| compound | space group | theory | result |
|---|---|---|---|
| AgBF2O | P21/c | r²SCAN shifted to the HSE06 gap | n∞ 1.60; high-frequency relative permittivity 2.57; real part of the complex refractive index at 589 nm 1.62; double refraction at long wavelengths 0.004; birefringence at 589 nm 0.004; Abbe no. 65 |
| Fe2Na3O6Pd | C2/m | r²SCAN+U shifted to the HSE06 gap | n∞ 2.15; high-frequency relative permittivity 4.64; real part of the complex refractive index at 589 nm 2.28; double refraction at long wavelengths 0.309; birefringence at 589 nm 0.387; optical absorption edge at 1 μm⁻¹ (direct transitions only) 2.74 eV |
| Tl4CeSe4 | C2/m | r²SCAN+rVV10 shifted to the HSE06 gap | n∞ 3.01; high-frequency relative permittivity 9.08; real part of the complex refractive index at 589 nm 3.72; double refraction at long wavelengths 0.039; birefringence at 589 nm 0.261; optical absorption edge at 1 μm⁻¹ (direct transitions only) 1.68 eV |
| AgBr7 | P-1 | r²SCAN+rVV10 shifted to the HSE06 gap | n∞ 2.49; high-frequency relative permittivity 6.21; real part of the complex refractive index at 589 nm 2.92; double refraction at long wavelengths 1.124; birefringence at 589 nm 1.631; optical absorption edge at 1 μm⁻¹ (direct transitions only) 2.37 eV |
| CsLiO | Cmce | r²SCAN+rVV10 shifted to the HSE06 gap | n∞ 1.85; high-frequency relative permittivity 3.41; real part of the complex refractive index at 589 nm 1.90; double refraction at long wavelengths 0.113; birefringence at 589 nm 0.130; Abbe no. 22 |
| C6H12N2O4Pd | P-1 | r²SCAN+rVV10 shifted to the HSE06 gap | n∞ 1.72; high-frequency relative permittivity 2.96; real part of the complex refractive index at 589 nm 1.75; double refraction at long wavelengths 0.203; birefringence at 589 nm 0.224; Abbe no. 39 |
| Zr2ON2 | P1 | r²SCAN shifted to the HSE06 gap | n∞ 2.57; high-frequency relative permittivity 6.59; real part of the complex refractive index at 589 nm 2.70; double refraction at long wavelengths 0.047; birefringence at 589 nm 0.056; Abbe no. 15 |
| C42H18F8O4 | P-1 | r²SCAN+rVV10 shifted to the HSE06 gap | n∞ 2.06; high-frequency relative permittivity 4.23; real part of the complex refractive index at 589 nm 2.14; double refraction at long wavelengths 0.733; birefringence at 589 nm 1.423; optical absorption edge at 1 μm⁻¹ (direct transitions only) 1.66 eV |